rhombohedral Sr<sub>2</sub>CuZn in R3m / rVV10 / elastic constant C13: 12.84 GPa / elastic constant C33: 29.10 GPa / elastic constant C44: 7.59 GPa / Poisson's ratio (Hill average): 0.315 / longitudinal speed of sound in a polycrystal: 3.026 km/s / transverse speed of sound in a polycrystal: 1.572 km/s